Calculated properties

[DFT (r2SCAN)] tetragonal MnO in No. 119: highest magnetic moment on any atom = 3.86 Bohr magnetons, magnetisation μ_0M = 0.00 T, magnetic energy difference ΔE = E_other − E_FM (lowest-energy other order) = -277 meV per magnetic atom; vs measured: MnO (Fm-3m): ordered moment 4.892 μB (for Mn, bulk)
[r2SCAN+DMFT at 600 K with no U on the anions] Tl2RuO4 in Pnma, double counting: following, bands: r2scan, kelvin: 600, wavelength: 633 (remark: as a metal, which may be false): E_g (paramagnetic, DMFT optics) = 0.0 eV, R(633 nm) from DMFT = 19 %, α(633 nm) from DMFT = 8.8 per μm, DMFT optical spectral weight below 0.5 eV relative to band theory = 63 %, DMFT solar absorptance of a flat metal surface = 80 %, DMFT-calculated visible light transmission (VLT) through a 10 nm metal layer = 76 %
[DFT (r2SCAN)] cubic Rb2TaSbO6 in No. 225: G = 133 GPa, Young's modulus (Y) = 322 GPa
[r2SCAN+rVV10] orthorhombic Sr11GaSb9 in No. 45: ρ_calc = 4.99 g/cm³, E_compound − E_competing phases = -15 meV per atom, cohesive energy E_c = 3.58 eV atom⁻¹
[Boltzmann equation in PET-MAD, on a structure that the potential relaxed and DFT didn't] Be2SnGeP4 in P-4m2, temperature: 300: proportion of lattice thermal conductivity due to interband phonon tunnelling at room temperature (Boltzmann transport, machine-learned interatomic potential) = 0.22 %, relative contribution of four-phonon processes to the scattering of heat-carrying modes at room temperature, from the Boltzmann transport equation with a machine-learned potential = 6.3 %, phonon mean-free-path at a normalised accumulated thermal conductivity of 0.5 at room temperature (Peierls–Boltzmann equation, ML interatomic potential) = 155.8 nm, a-axis lattice thermal conductivity at room temperature (BTE, machine-learned potential) = 54.50 W/m·K, lattice contribution to the thermal conductivity along b at room temperature (Boltzmann transport, ML interatomic potential) = 54.50 W/m·K, c-axis lattice thermal conductivity at room temperature from the Boltzmann transport equation with a machine-learned potential = 25.88 W/m·K
[G₀W₀@r2SCAN] tetragonal Ag2HgZn2 in No. 139: G0W0 electron lifetime at 2 eV = 17.3 fs, G₀W₀ IMFP for 2 eV electrons = 18.7 nm, G₀W₀ IMFP for 5 eV electrons = 4.6 nm, hot-hole lifetime at 2 eV (G0W0) = 15.1 fs, G0W0 hole inelastic mean free path at 2 eV = 18.2 nm
[Boltzmann equation in r2SCAN+rVV10] GaAl4P5 in Imm2: fraction of the phonon thermal conductivity carried by interband tunneling at room temperature (r2SCAN BTE) = 0.60 %, ratio of maximum to minimum directional lattice thermal conductivity at room temperature from the Boltzmann transport equation with the r2SCAN functional = 1.66, lowest directional κ_L at room temperature (r2SCAN, phonon BTE) = 33.41 W/m·K, mean relative phonon linewidth at room temperature (BTE, r2SCAN) = 0.37 %, BTE-calculated mean phonon thermal conductivity κ_ph at room temperature using the r²SCAN functional = 43.78 W/m·K, orientationally averaged lattice contribution to the thermal conductivity for a crystallite size of 20 nm at room temperature (vdW-corrected r2SCAN) = 6.8 W/m·K
[r2SCAN+U] orthorhombic BaCuO2 in No. 63: formation enthalpy = -1.91 eV atom⁻¹